Computed values

HSE06 on r2SCAN+rVV10 geometries gives t-HfO$_2$:Lu (P42/nmc) with 6.25% Lu on the cation sublattice and 1.56% charge-compensating V_O on the O sublattice (clamped to the polar phase's (111) plane at 0% biaxial strain, in its own lowest orientation, one quasi-random Hf30Lu2O63 cell) (remark: the same calculation in r2SCAN+rVV10 missed its lab check) an energy relative to the polar Pca21 film of 43.6 meV per formula unit.
DFT-r2SCAN predicts that N:Hf$_{0.5}$Zr$_{0.5}$O$_2$ (antipolar Pbca, N on 3.12% of anion sites, compensating V_O on 1.56% of O sites) (clamped to the polar phase's (111) plane at -2% biaxial strain, in its own lowest orientation, one quasi-random Hf16Zr16O61N2 cell) (remark: not checked against measurements) has an energy relative to the polar Pca21 film of -12.7 meV per formula unit.